DFT results

compound	space group	theory	formation enthalpy [eV atom⁻¹]
rubidium plutonium bromide Rb2PuBr4	C2/m, monoclinic	r2SCAN+rVV10	-1.9
PdAs2O6	Pmna, orthorhombic	r²SCAN	-1.0
C20H26N4NiO8	P-1, triclinic	r2SCAN+rVV10	-0.3
Ti4SnSbN2	P-6m2, hexagonal	r²SCAN	-1.2
ScNi2B4	Immm	r²SCAN	-0.5
CsV2TeO8	P-3	r²SCAN	-2.0
yttrium rhodium silicide Y3RhSi3	C2/m, monoclinic	r²SCAN	-1.0
AmReH9	P63/mmc	r²SCAN	-0.3